Simulation summary

HSE06 gives a nearest-neighbor F_{O}–Al_{Si} pair in hafnon (hafnium silicate) (charge -1, spin 1/2, about Cs symmetry, nucleus: F with 1 Al at 1.74 Å and 2 Hf at 2.23 to 2.35 Å, part of the defect, 2.23 Å from the atom with the most spin) (remark: this charge is never the stable one; in a test radical the isotropic part was over 25% off the all-electron value) a smallest-magnitude ¹⁹F HFC tensor principal component of 31.4 MHz, an intermediate-magnitude principal value of the ¹⁹F hyperfine tensor of -32.6 MHz, a ¹⁹F principal hyperfine coupling constant (largest in magnitude) of -35.5 MHz and a core-polarisation correction to a_iso(¹⁹F) of -9.87 MHz.